Calculated properties

| crystal | symmetry | case | functional | rise of the phonon-limited resistivity with temperature at 300 K in r2SCAN, with any correction for spin-orbit coupling [% per K] |
|---|---|---|---|---|
| In1 Pt1 Sr1 | No. 62 | - | Ziman's formula (on r2SCAN's electron-phonon coupling, with PBEsol's spin-orbit correction) | 0.344 |
| Hf2 N3 Y1 | No. 139 | - | Ziman's formula (on r2SCAN's electron-phonon coupling, with PBEsol's spin-orbit correction) | 0.416 |
| Se6 Sn5 | No. 12 | - | Ziman's formula (on r2SCAN's electron-phonon coupling, with PBEsol's spin-orbit correction) | 0.342 |
| C2 Sc1 Ta1 | No. 166 | - | Ziman's formula (on r2SCAN's electron-phonon coupling, with PBEsol's spin-orbit correction) | 0.474 |
| Al1 Pa3 | No. 139 | - | Ziman's formula (on r2SCAN's electron-phonon coupling, with PBEsol's spin-orbit correction) | 0.348 |
| Sb2 Te1 Y3 | No. 164 | - | Ziman's formula (on r2SCAN's electron-phonon coupling, with PBEsol's spin-orbit correction) | 0.353 |
| Ir2 Ni1 | No. 71 | - | Ziman's formula (on r2SCAN's electron-phonon coupling, with PBEsol's spin-orbit correction) | 0.364 |
| C3 Hf2 Mo2 | No. 166 | spin-orbit: if heavy | Ziman's formula (on r2SCAN's electron-phonon coupling, with PBEsol's spin-orbit correction) | 0.422 |
| Hf2 In1 Nb1 | No. 63 | spin-orbit: if heavy | Ziman's formula (on r2SCAN's electron-phonon coupling, with PBEsol's spin-orbit correction) | 0.352 |
| Hf4 Ir3 Mo1 | No. 229 | spin-orbit: if heavy | Ziman's formula (on r2SCAN's electron-phonon coupling, with PBEsol's spin-orbit correction) | 0.348 |
| C2 Co1 Th1 | No. 38 | - | Ziman's formula (on r2SCAN's electron-phonon coupling, with PBEsol's spin-orbit correction) | 0.419 |
| K1 Na8 Tl4 | No. 139 | - | Ziman's formula (on r2SCAN's electron-phonon coupling, with PBEsol's spin-orbit correction) | 0.338 |
| C2 Hf1 Ta3 | No. 164 | spin-orbit: if heavy | Ziman's formula (on r2SCAN's electron-phonon coupling, with PBEsol's spin-orbit correction) | 0.364 |
| Si1 W1 | No. 129 | - | Ziman's formula (on r2SCAN's electron-phonon coupling, with PBEsol's spin-orbit correction) | 0.392 |
| W3B2 | P4/mbm | - | Ziman's formula (on r2SCAN's electron-phonon coupling, with PBEsol's spin-orbit correction) | 0.388 |
| Ag1 Pd2 Pt1 | No. 65 | - | Ziman's formula (on r2SCAN's electron-phonon coupling, with PBEsol's spin-orbit correction) | 0.351 |
| L12 TiPt3 | Pm-3m | - | Ziman's formula (on r2SCAN's electron-phonon coupling, with PBEsol's spin-orbit correction) | 0.359 |
| SbAs (antimony arsenide) | No. 160 | - | Ziman's formula (on r2SCAN's electron-phonon coupling, with PBEsol's spin-orbit correction) | 0.349 |
| C1 Hf1 In1 Nb1 | No. 186 | spin-orbit: if heavy | Ziman's formula (on r2SCAN's electron-phonon coupling, with PBEsol's spin-orbit correction) | 0.396 |
| Ga1 Sb3 Ti5 | No. 193 | - | Ziman's formula (on r2SCAN's electron-phonon coupling, with PBEsol's spin-orbit correction) | 0.375 |
| C1 Ta1 W1 | No. 156 | - | Ziman's formula (on r2SCAN's electron-phonon coupling, with PBEsol's spin-orbit correction) | 0.399 |
| CeNi2Al | P63/mmc | - | Ziman's formula (on r2SCAN's electron-phonon coupling, with PBEsol's spin-orbit correction) | 0.355 |
| SrBi3 | Pm-3m | - | Ziman's formula (on r2SCAN's electron-phonon coupling, with PBEsol's spin-orbit correction) | 0.335 |
| Na1 Te6 Zr3 | No. 162 | spin-orbit: if heavy | Ziman's formula (on r2SCAN's electron-phonon coupling, with PBEsol's spin-orbit correction) | 0.344 |
| Au1 Cd1 Sn1 | No. 216 | - | Ziman's formula (on r2SCAN's electron-phonon coupling, with PBEsol's spin-orbit correction) | 0.344 |
| Ba2 O9 Ta5 | No. 123 | - | Ziman's formula (on r2SCAN's electron-phonon coupling, with PBEsol's spin-orbit correction) | 0.438 |
| Th1 Y2 | No. 166 | - | Ziman's formula (on r2SCAN's electron-phonon coupling, with PBEsol's spin-orbit correction) | 0.345 |
| Au1 Ca1 In2 | No. 63 | - | Ziman's formula (on r2SCAN's electron-phonon coupling, with PBEsol's spin-orbit correction) | 0.346 |
| Al3 Hf1 Zr12 | No. 123 | - | Ziman's formula (on r2SCAN's electron-phonon coupling, with PBEsol's spin-orbit correction) | 0.355 |
| Al1 Lu1 Pt1 | No. 62 | - | Ziman's formula (on r2SCAN's electron-phonon coupling, with PBEsol's spin-orbit correction) | 0.358 |
| O1 Tl1 Zr3 | No. 63 | - | Ziman's formula (on r2SCAN's electron-phonon coupling, with PBEsol's spin-orbit correction) | 0.367 |
| BaPt3Si | P4mm | - | Ziman's formula (on r2SCAN's electron-phonon coupling, with PBEsol's spin-orbit correction) | 0.356 |